Within MACE-MPA-0+D3(BJ) (machine-learned potential), Zn2Sn2GeO8 (C2) (remark: doubtful: the cell and its end members may not have kept one structure) is found to have an energy of mixing from Zn2Ge3O8 and Zn2Sn3O8 in the C2/m structure of 14.74 meV/atom.